Calculated properties

We ran DFT (PBEsol) on tetragonal RhCaAsF [P4/nmm] and found that its electronic density of states near the Fermi level (within about 0.2 eV) is 0.477 states/eV per atom, its isotropic shear modulus μ (Hill approximation) is 43.54 GPa, its polycrystalline Young's modulus (Hill) is 111.9 GPa, its second-order elastic constant C11 is 156.0 GPa, its second-order elastic constant C12 is 62.73 GPa and its second-order elastic constant C13 is 64.40 GPa.

When a (10-10)-oriented trigonal RuV2 surface [P-3m1] (10.9 Å film) is calculated with HSE06 hybrid DFT, the electronic density of states near the Fermi level (within about 0.2 eV) is 0.548 states/eV per atom.

We ran r2SCAN meta-GGA on a (110)-oriented cubic ZnNiY2 surface [Fm-3m] (9.7 Å film) and found that its electronic density of states near the Fermi level (within about 0.2 eV) is 0.724 states/eV per atom.

We ran DFT-LDA on the (001) surface of Ir2Rh [I41/amd] (22.9 Å film) and found that its electronic density of states near the Fermi level (within about 0.2 eV) is 1.121 states/eV per atom.

When a (101)-oriented tetragonal CuZr4As surface [P4/mcc] (8.3 Å film) is calculated with N12, the electronic density of states near the Fermi level (within about 0.2 eV) is 1.149 states/eV per atom.

When orthorhombic Pt5Ti [Cmmm] is calculated with HISS, the electronic density of states near the Fermi level (within about 0.2 eV) is 0.567 states/eV per atom.

When a (110)-oriented cubic CoSnGe surface [F-43m] (6.2 Å film) is calculated with DFT (PBEsol) (remark: doubtful: the k-mesh, or the interpolation on it, may be too coarse), the electronic density of states near the Fermi level (within about 0.2 eV) is 0.754 states/eV per atom.

When the (010) surface of ScPtGaAl [Cmc21] (9.7 Å film) is calculated with optB88-vdW, the electronic density of states near the Fermi level (within about 0.2 eV) is 0.589 states/eV per atom.

When a (110)-oriented tetragonal ZnScMg2 surface [P4mm] (4.4 Å film) is calculated with vdW-DF, the electronic density of states near the Fermi level (within about 0.2 eV) is 0.855 states/eV per atom.

We ran r2SCAN meta-GGA on a (11-20)-oriented trigonal V2Ta2CN3 surface [P3m1] (6.2 Å film) and found that its electronic density of states near the Fermi level (within about 0.2 eV) is 0.482 states/eV per atom.

When a (11-20)-oriented hexagonal SnAlTi4C2 surface [P-6m2] (4.6 Å film) is calculated with DFT (PBEsol), the electronic density of states near the Fermi level (within about 0.2 eV) is 0.720 states/eV per atom.

We ran HSE06 hybrid DFT on the (11-20) surface of Hf2ZrC2N [P3m1] (6.5 Å film) and found that its electronic density of states near the Fermi level (within about 0.2 eV) is 0.401 states/eV per atom.